[HSE06 on r²SCAN geometries] amorphous InGaZnO₄, O atom (bonded to 2 In and 1 Ga; to 3 In and 1 Ga without the defect; 2.89 Å from the defect) at an O vacancy holding one H (charge -1; as H on metal; the missing O was bonded to 1 In, 2 Ga and 1 Zn; nearest metals Ga at 2.0 Å, Zn at 2.0 Å, Ga at 2.2 Å, In at 2.4 Å and Zn at 3.3 Å) (remark: such values missed their lab check; a learned potential made the glass; it may ionize in a larger cell; metals trap two of the electrons, and in HSE06 such forms are almost never as stable as charge +1): ¹⁷O NMR quadrupolar coupling parameter C_Q = -5.08 MHz